{"compound": "alpha-Al2O3", "space_group": "#167", "system": "Ag_i, most stable configuration of each charge state", "method": "DD-r²SCAN", "remark": "the supercell may bias an open shell's anisotropy; not checked against measurements", "formation energy shift per percent of tensile biaxial (001) strain, q = +2, at E_F = E_V [meV/%]": -182, "rate of change of the formation energy with uniaxial-stress tensile strain along [100], q = +2, Fermi energy at the valence band edge, lowest value over orientations [meV/%]": -93, "formation energy change per unit tensile strain under [100] uniaxial stress, highest value over orientations, q = +2, E_F at the valence band maximum [meV/%]": -50}
{"compound": "cassiterite (SnO2)", "system": "N_O-Zn_Sn complex, most stable configuration of each charge state", "method": "r2SCAN meta-GGA", "remark": "the supercell may bias an open shell's anisotropy; not checked against measurements", "formation energy shift per percent of tensile biaxial (001) strain, q = +2, at E_F = E_V [meV/%]": -92, "rate of change of the formation energy with uniaxial-stress tensile strain along [100], q = +2, Fermi energy at the valence band edge, lowest value over orientations [meV/%]": -29, "formation energy change per unit tensile strain under [100] uniaxial stress, highest value over orientations, q = +2, E_F at the valence band maximum [meV/%]": -8}
{"compound": "hafnon (HfSiO4)", "system": "P_Si-Y_Hf complex, most stable configuration of each charge state", "method": "HSEsol", "remark": "the supercell may bias an open shell's anisotropy; not checked against measurements", "formation energy shift per percent of tensile biaxial (001) strain, q = +1, at E_F = E_V [meV/%]": -192, "rate of change of the formation energy with uniaxial-stress tensile strain along [100], q = +1, Fermi energy at the valence band edge, lowest value over orientations [meV/%]": -96, "formation energy change per unit tensile strain under [100] uniaxial stress, highest value over orientations, q = +1, E_F at the valence band maximum [meV/%]": -85}
{"compound": "alpha-quartz SiO2", "space_group": "#154", "system": "Al_Si-S_O complex, most stable configuration of each charge state", "method": "HSE06 hybrid DFT", "remark": "the supercell may bias an open shell's anisotropy; not checked against measurements", "slope of the defect formation energy versus biaxial strain in the (001) plane (tensile positive) for charge state 0 [meV/%]": -89, "strain derivative of the defect formation energy for uniaxial stress along [100] (tensile strain positive), charge state 0, minimum over defect orientations [meV/%]": -72, "strain sensitivity of the defect formation energy under [100] uniaxial tensile stress, signed maximum over orientations (q = 0) [meV/%]": -13}
{"compound": "monoclinic HfO2", "system": "S_O-W_Hf complex, most stable configuration of each charge state", "method": "DD-r²SCAN", "remark": "the supercell may bias an open shell's anisotropy; not checked against measurements", "slope of the defect formation energy versus biaxial strain in the (001) plane (tensile positive) for charge state 0 [meV/%]": -246, "formation energy change per unit tensile strain under [100] uniaxial stress, defect charge 0 [meV/%]": -9}
{"compound": "β-Ga2O3", "space_group": "#12", "system": "Li_Ga-Sn_Ga complex, most stable configuration of each charge state", "method": "HSEsol", "remark": "the supercell may bias an open shell's anisotropy; not checked against measurements", "slope of the defect formation energy versus biaxial strain in the (001) plane (tensile positive) for charge state 0 [meV/%]": -127, "formation energy change per unit tensile strain under [100] uniaxial stress, defect charge 0 [meV/%]": -34}